tetragonal RuPd3Ge2Si2 in P4mm, #99, +1.5% biaxial strain in the (001) plane | MS0 | magnetization M: 0.1 μB per atom
Co8RhIr in P3m1 | SevenNet-0 (machine-learned potential) | elastic stiffness coefficient c44: 60.30 GPa | isotropic Poisson ratio (VRH): 0.360 | longitudinal sound speed in the polycrystalline material: 5.516 km/s | polycrystalline transverse sound velocity: 2.581 km/s | θD from the mean sound velocity: 380.9 K
rhombohedral Zr2Ti2Ru3N7 in R3m, #160 | OFR2 | theoretical bandgap energy: 0.0 eV
zinc blende GaN, +0.8% uniaxial strain along [110] | HSE06 | theoretical bandgap energy: 3.0 eV; vs measured: unstrained GaN (zincblende, F-43m): band gap 3.27 eV (direct)
VCo2PdN in P4/mmm | RPA@PBEsol (remark: doubtful: it includes the strain energy of another functional's geometry) | heat of formation: -0.2 eV atom⁻¹
MgAl2B6 in P6/mmm | SG4 | volume: 9 A^3/atom
tetragonal Sb2Te3 in I41md, #109 | PET-OMat-S (machine-learned potential) | heat of formation: 0.1 eV atom⁻¹; vs measured: Sb2Te3 (rhombohedral, R-3m): formation enthalpy -56.5 kJ/mol, or -0.117 eV/atom (298 K)
rhombohedral Mo3Co3Cu in R3m, #160 | PBEsol | electronic density of states near the Fermi level (within about 0.2 eV): 1.082 states/eV per atom | spin polarisation in the vicinity of the Fermi level: -5.09 % | largest on-site spin moment: 0.842 Bohr magnetons
D019 Ti3Al, +2.4% biaxial strain in the (10-10) plane | HSE06 | total energy per atom referenced to zero strain: 12.30 meV per atom | mean in-plane stress σ∥ (positive = tensile): 5.309 GPa
orthorhombic Ta5WCo6 in Immm, #71, on the lattice of Ta5WMo6 | r²SCAN | longitudinal sound speed in the polycrystalline material: 4.153 km/s | polycrystalline transverse sound velocity: 2.389 km/s | θD from the mean sound velocity: 310.5 K
CaLu2O4 in Fd-3m | r²SCAN (remark: doubtful) | harmonic average of the effective mass of holes over crystal directions: 1.768 m_0
NaSrHfNbO6 in F-43m | PBEsol | volume: 13 A^3/atom